First-principles data

| crystal | space group | case | experiment | theory | remark | result |
|---|---|---|---|---|---|---|
| IrCo4Ni2 | R3m, no. 160 | - | - | BEEF-vdW | doubtful: it includes the strain energy of another functional's geometry | formation energy from the elements 0.06 eV per atom |
| Fe5Si | P-3m1, no. 164 | - | - | MACE-MPA-0 (machine-learned potential) | - | formation energy from the elements -0.18 eV per atom |
| HfLi4Zn | F-43m, no. 216 | - | - | DFT-PBEsol | without LO-TO splitting | top zone-centre optical mode 626 1/cm |
| SrLa2SnO6 | R3, no. 146 | (0001) plane strained biaxially by -1% | - | DFT-r2SCAN | doubtful | directionally averaged hole effective mass (harmonic mean) 1.751 m_e |
| HfTi5Ga2O2 | Amm2, no. 38 | - | - | DFT-PBEsol | - | bulk modulus B 164 GPa |
| Sr4TiRuO8 | Cmmm, no. 65 | - | - | r2SCAN-L | - | N(E) within ~0.4 eV of EF 0.231 states/eV per atom; DOS spin polarization near EF -96.58 %; highest spin magnetic moment among all atomic sites 1.371 μB |
| RuCrCoGa | F-43m, no. 216 | - | - | r2SCAN-L | - | V/N 12.5 Å³/atom |
| In2Ga2AlSb5 | C222 | - | - | DFT-HSE06 | - | density 5.326 g/cm³; average nearest-neighbor distance 2.704 Å; unit-cell edge length a 6.300 Å; b lattice parameter 31.57 Å; lattice constant c 6.300 Å |
| Nb3FeCu | Fmmm, no. 69 | - | - | DFT (LDA) | - | N(E) within ~0.2 eV of EF 1.212 states/eV per atom |
| TiRu6Ge6 | P6/mmm, no. 191 | - | - | PET-OMat-S (machine-learned potential) | - | lowest zone-centre optic mode frequency (negative when imaginary) -159.9 1/cm |
| AlB7P6As2 | P3m1, no. 156 | - | - | DFT-r2SCAN | - | formation energy from the elements -0.28 eV per atom |
| Pb5HgS3Te3 | P3m1 | - | - | DFT-r2SCAN | - | electron band mass 0.39 m_e |
| Sn3In2Se3Te3 | C2/m, no. 12 | - | - | DFT-r2SCAN | - | average In-site bond length (6 nearest neighbors) 2.981 Å |
| ZrTaSn2S8 | P2/m, no. 10 | - | - | PET-OMat-S (machine-learned potential) | doubtful: it includes the strain energy of another functional's geometry | formation energy from the elements -0.79 eV per atom |
| In4GaAs5 | I-4, no. 82 | - | - | PET-OMat-S (machine-learned potential) | - | C44 35.60 GPa; VRH Poisson's ratio 0.272; empirically estimated Vickers hardness 4.087 GPa; speed of sound (longitudinal, polycrystalline) 4.042 km/s; polycrystalline transverse sound velocity 2.263 km/s; Debye temperature from elastic wave velocities 245.8 K |
| HfPtTe4 | C2/m, no. 12 | - | - | rev-vdW-DF2 | - | V/N 28.7 Å³/atom |
| IrSn2 | Fm-3m | +0.8% biaxial strain in the (001) plane | - | DFT (LDA) | - | N(E) within ~0.2 eV of EF 0.465 states/eV per atom; mean carrier speed at the Fermi energy 7.197 10⁵ m/s |
| VPt2SSe5 | P3m1, no. 156 | spin-polarized, FM | - | r2SCAN+rVV10 | doubtful: it includes the strain energy of another functional's geometry | formation energy from the elements -0.55 eV per atom |
| Al7P2AsSb4 | R3m, no. 160 | - | - | DFT-HSE06 | - | computed Eg 1.01 eV |
| C4Cl4S3 | P-1, no. 2 | (001) plane strained biaxially by -0.75% | - | HSE06+D3 | - | computed direct band gap 3.331 eV; E_strain 0.206 meV/atom; average in-plane normal stress (+ tensile, − compressive) -0.101 GPa |
| Rb4TeSSe4 | Cm, no. 8 | (100) in-plane biaxial strain of +2.4%, no out-of-plane cell relaxation | - | MACE-MPA-0 (machine-learned potential) | - | E_strain 3.548 meV/atom; average in-plane normal stress (+ tensile, − compressive) 0.595 GPa |
| Ga4P3As | R3m, no. 160 | - | - | DFT-PBEsol | without LO-TO splitting | top zone-centre optical mode 374 1/cm |
| Sn2BiGaSe2S3 | Cm, no. 8 | - | - | DFT-PBEsol | - | computed direct band gap 0.779 eV |
| KGaSnS4 | I-4, no. 82 | - | KGaSnS4 (cubic, Pa-3): band gap 2.1 eV | DFT-HSE06 | - | computed direct band gap 3.623 eV; directionally averaged hole effective mass (harmonic mean) 1.304 m_e |